[r²SCAN] a-Si₀.₇₈B₀.₁Al₀.₀₇Ti₀.₀₅O₁.₉₂ (remark: a learned potential made the glass): static relative permittivity = 4.38
[r²SCAN] amorphous Ge25Ga12Te42Se21 (remark: a learned potential made the glass): static relative permittivity = 20.8
[r²SCAN] amorphous Si62Al22Y16 oxide (remark: a learned potential made the glass): static relative permittivity = 6.54
[r²SCAN] a-Zn₀.₅₆In₀.₂₈Si₀.₁₆O₁.₃ (remark: a learned potential made the glass): static relative permittivity = 13.0
[r²SCAN] amorphous Si42Ge27Te31 (remark: a learned potential made the glass): static relative permittivity = 17.2
[r²SCAN] a-Se₀.₆In₀.₁₇As₀.₁₄Sn₀.₀₉ (remark: a learned potential made the glass): static relative permittivity = 18.1
[r²SCAN] a-In₀.₇₃Si₀.₁₂Zn₀.₁Hf₀.₀₅O₁.₅₄ (remark: a learned potential made the glass): static relative permittivity = 14.3
[r²SCAN] a-ZnInGaOx (Zn:In:Ga = 50:29:21) (remark: a learned potential made the glass): static relative permittivity = 13.1
[r²SCAN] amorphous Hf57Ta43 oxide (remark: a learned potential made the glass): static relative permittivity = 16.6
[r²SCAN] a-Y₀.₄₄Al₀.₃₁Ta₀.₂₅O₁.₇₅ (remark: a learned potential made the glass): static relative permittivity = 15.9
[r²SCAN] a-Te₀.₄₅Ge₀.₂₁Se₀.₂₁As₀.₁₃ (remark: a learned potential made the glass): static relative permittivity = 19.6
[r²SCAN] amorphous Y53Al35Zr12 oxide (remark: a learned potential made the glass): static relative permittivity = 15.4
[r²SCAN] a-Al₀.₆₈Si₀.₃₂O₁.₆₆ (remark: a learned potential made the glass): static relative permittivity = 7.29
[r²SCAN] amorphous Al41Ti26Hf23Mg10 oxide (remark: a learned potential made the glass): static relative permittivity = 15.7
[r²SCAN] a-Y₀.₇Zr₀.₁₈Ti₀.₁₂O₁.₆₅ (remark: a learned potential made the glass): static relative permittivity = 20.0
[r²SCAN] a-As₀.₄₃S₀.₄Se₀.₁₇ (remark: a learned potential made the glass): static relative permittivity = 11.1
[r²SCAN] a-Si₀.₄₇N₀.₄₃O₀.₁ (2.877 g/cc) (remark: a learned potential made the glass): static relative permittivity = 9.13
[r²SCAN] amorphous Si56La29B15 oxide (remark: a learned potential made the glass): static relative permittivity = 10.5
[r²SCAN] a-La₀.₄₅Hf₀.₃Al₀.₁₈Zr₀.₀₇O₁.₆₉ (remark: a learned potential made the glass): static relative permittivity = 21.4
[r²SCAN] amorphous silicon lanthanum oxynitride (La/(Si+La) = 0.17, N/(N+O) = 0.47) (remark: a learned potential made the glass): static relative permittivity = 9.80
[r²SCAN] a-Si₀.₇₅Ca₀.₂₅O₁.₇₅ (remark: a learned potential made the glass): static relative permittivity = 5.90
[r²SCAN] amorphous Ta45Ti29Zr26 oxide (remark: a learned potential made the glass): static relative permittivity = 21.9
[r²SCAN] a-Hf₀.₃₃La₀.₂₆Al₀.₂₄Y₀.₁₇O₁.₆₆ (remark: a learned potential made the glass): static relative permittivity = 17.9
[r²SCAN] a-In₀.₃₉Ga₀.₂₉Zn₀.₁₉Sn₀.₁₃O₁.₄₇ (remark: a learned potential made the glass): static relative permittivity = 16.3